Computed values

Within r2SCAN, Ru6GeSi5 [Pmmm] is found to have a lattice constant a of 2.927 Å, a lattice constant b of 5.863 Å and a lattice constant c of 8.794 Å.
Within PBEsol, the (11-20) surface of In3AlAs2Sb2 [P3m1] (8.8 Å film) is found to have an ionization potential of 4.9 eV.
Within r²SCAN-L, an ultrathin sheet of monoclinic TiS2 [C2/m] (2 layers) is found to have an electron affinity of 5.8 eV.
hexagonal BaSrAg8Zn2 [P-6m2] was studied in r2SCAN, where its formation energy equals -0.2 eV per atom.
As substituting for Sn in Sn2TiO4 [P42/mbc] (1 in 8) was studied in r2SCAN, where its largest spin moment on one atom equals 0.277 μB.
The (100) facet of tetragonal HoRu2Si2 [I4/mmm] (4.1 Å film) was studied in r2SCAN, where its density of states within about 0.2 eV of the Fermi level equals 1.155 states/eV per atom, its spin polarisation near the Fermi level equals -27.39 % and its largest spin moment on one atom equals 3.756 μB.
Within r2SCAN, a neutral Ru-site vacancy (site 2 of 2) in tetragonal Ti8Ru3Pd [P4/mmm] (48-atom cell) is found to have a density of states within about 0.4 eV of the Fermi level of 0.866 states/eV per atom.
tetragonal HfZr3O8 [P422] was studied in MACE-MPA-0 (machine-learned potential), where its formation energy equals -3.5 eV per atom.
trigonal Ta3Ti2Ru7 [P-3m1] was studied in PBEsol, where its volume equals 15 Å³ per atom.
Li4GeO4 [Cmcm] was studied in PBEsol, where its calculated band gap equals 4.2 eV.
Within vdW-DF2, Hf at the La position (12-fold site) in monoclinic La2Sn5 [P2/m] (1 in 8) is found to have a density of states within about 0.4 eV of the Fermi level of 0.509 states/eV per atom.
Ti2MoC2N [Imm2] was studied in r2SCAN, where its volume equals 10 Å³ per atom.
Within PBEsol, tetragonal NbWMo6 [P4/mmm] is found to have a lattice constant a of 4.451 Å and a lattice constant c of 6.298 Å.
Mo at the Al position in V2AlC MAX phase (1 in 8) was studied in r2SCAN, where its density of states within about 0.4 eV of the Fermi level equals 0.551 states/eV per atom.
Cl at the I position (3-fold site) in monoclinic CsTlI4 [P21/c] (1 in 16) was studied in r2SCAN, where its substitution energy equals -0.5 eV.
The (010) facet of orthorhombic TaSn2 [Fddd] (9.8 Å film) was studied in r2SCAN, where its work function equals 4.0 eV.
Within SevenNet-l3i5 (machine-learned potential), HfRuGa [P-62m] is found to have a lowest optical phonon at the zone centre (negative if imaginary) of 26.32 cm⁻¹.
triclinic SrCuO4 [P-1] was studied in SevenNet-0 (machine-learned potential), where its formation energy equals -1.2 eV per atom.
Within r2SCAN, tetragonal Sr2Pd3AlSi4 [P-4m2] is found to have a lattice constant a of 4.224 Å and a lattice constant c of 10.45 Å.
Within TPSS, orthorhombic HfVCo2Si2 [Pmn21] (remark: doubtful: it includes the strain energy of another functional's geometry) is found to have an energy of mixing from HfCoSi and VCoSi in the Pnma structure of 31.42 meV/atom.
Within r2SCAN, the (100) facet of orthorhombic FeCoPt [Imm2] (5.3 Å film) is found to have a density of states within about 0.2 eV of the Fermi level of 0.759 states/eV per atom, a spin polarisation near the Fermi level of -60.83 % and a largest spin moment on one atom of 3.228 μB.
orthorhombic Ti4FeNi [Cmmm] was studied in PET-OMat-S (machine-learned potential), where its formation energy equals -0.3 eV per atom.
cubic Ti6Ga2O [Fm-3m] was studied in PBEsol, where its volume equals 14 Å³ per atom.
Within HSE06, P at the N position (site 1 of 5) in trigonal TaW3MoN5 [P3m1] (1 in 20) is found to have a substitution energy of 0.9 eV.